Calculations on Fe substituting for Co (next to 9 Co and 3 Ni) in Co3Ni2Cu3 (R3m) (8.33% Fe) with GGA-PBEsol yield an electronic density of states near the Fermi level (within about 0.4 eV) of 0.995 states/eV per atom, a spin polarization around the Fermi energy of -41.77 %, a M_tot per cell of 21.7 Bohr magnetons and a maximum local spin moment of 2.516 Bohr magnetons. With GGA-PBEsol, we obtain for neutral Y on the Pt site (Y_Pt) in YPt2Al3 (No. 164) (54-atom supercell) an electronic density of states near the Fermi level (within about 0.4 eV) of 0.375 states/eV per atom. With PET-OMAD-S (machine-learned potential), we obtain for La2AuSi2 (No. 12) an atomic volume of 23.2 Å³ per atom. With HSE, we obtain for a neutral vacancy on the Se sublattice (V_Se) (next to 1 Cu, 1 Hf and 2 In) in CuInHfSe4 (No. 74) (28-atom supercell) a calculated widest band gap in the vicinity of the Fermi level of 0.372 eV and a calculated highest occupied to lowest unoccupied eigenvalue gap of 0.372 eV. With SOGGA, we obtain for Ir6Cu6Al11Ga (No. 1) (intermediate pair) an electronic density of states near the Fermi level (within about 0.4 eV) of 0.096 states/eV per atom. With r²SCAN+rVV10, we obtain for a neutral vacancy on the O sublattice (V_O) (site 1 of 5) in Ba2NiTe4O10Cl2 (No. 2) (pure-element reservoirs, 38-atom supercell) (remark: doubtful: it includes the strain energy of another functional's geometry) an E_f of 3.03 eV. Calculations on In2GaNSb2 (No. 156) with MS1 (remark: doubtful: it includes the strain energy of another functional's geometry) yield a ΔHf of 0.22 eV atom⁻¹. With GGA-PBEsol, we obtain for TaMo(100) (No. 129) (slab thickness = 9.6 Å) a surface energy γ of 3.61 J/m². With AM05, we obtain for Ta3NbV (No. 12) (remark: doubtful: it includes the strain energy of another functional's geometry) a ΔHf of 0.04 eV atom⁻¹. With N12, we obtain for Hf3Pd3Bi2Sb (No. 174) (remark: doubtful: the cell and its end members may not have kept one structure) a ΔE_mix vs. P-62m HfPdSb and P-62m HfPdBi of -11.02 meV/atom. Calculations on a Pb atom occupying a Si lattice site (Pb_Si) in Ir2Si (No. 225) (1/8 substitution) with r²SCAN+SOC yield an electronic density of states near the Fermi level (within about 0.4 eV) of 0.769 states/eV per atom. Calculations on KInIBr2 (P1) with HSE yield a ΔHf of -1.24 eV atom⁻¹.